DFT results

HSE06 run on Ga5As3Se3 [Pmm2, No. 25] finished: calculated minimum vertical gap between the valence and conduction bands = 1.47 eV, calculated E_gap with SO coupling = 1.46 eV [experiment: Ga2.5As1.5Se1.5 (alloy, sphalerite, F-43m): band gap 1.6 eV (conductivity and Hall vs temperature)]
r2SCAN run on Hf3ZrO8 [P1] finished: elastic constant C44 = 91.1 GPa, elastic constant C55 = 133 GPa, elastic constant C66 = 94.1 GPa, elastic constant C14 = 1.3 GPa, elastic constant C15 = 2.1 GPa, elastic constant C16 = 2.7 GPa